PBEsol gives the (010) surface of orthorhombic Ni4 Pt3 (Immm) (3.6 Å film) a calculated band-gap energy of 0.00 eV.

TASK gives a (10-10) slab of Ca2 Ga6 Y1 (about 13 Å thick ({11-20} on the underlying hexagonal axes), with Cd for the outermost Ca) a calculated band-gap energy of 0.00 eV.

PBEsol predicts that a (110) film of MgMnRhPt (about 9 Å thick) has a calculated band-gap energy of 0.00 eV.

HSE06 predicts that the (100) surface of tetragonal Ga3 N1 P2 (I-4m2) (5.5 Å film) has a calculated band-gap energy of 1.02 eV.

HSE06 predicts that the (111) surface of L12 NbRh3 (6.7 Å film) has a calculated band-gap energy of 0.00 eV.

r2SCAN+SOC gives the (001) surface of orthorhombic Sb1 Sc2 Se1 (Pnma) (20.2 Å film) a calculated band-gap energy of 0.00 eV.

HISS gives tetragonal Al1 Na1 Se2 (I4/mcm) a calculated band-gap energy of 3.74 eV.

HSEsol gives rhombohedral Al2 Ga1 Ni4 Y1 (R-3m) a calculated band-gap energy of 0.00 eV.

HSE06 gives the (10-10) surface of Sc4Rh2CuZn (R-3m) (6.6 Å film) a calculated band-gap energy of 0.00 eV.

HSE06 predicts that the (0001) surface of hexagonal Ag3 Te1 (P6_3/mmc) (4.7 Å film) has a calculated band-gap energy of 0.42 eV.

HSE06 predicts that the (010) surface of monoclinic Al2 N1 P1 (Cm) (6.9 Å film) has a calculated band-gap energy of 2.54 eV.

LDA gives rhombohedral Mo2 Ta1 Ti2 (R-3m) a calculated band-gap energy of 0.00 eV.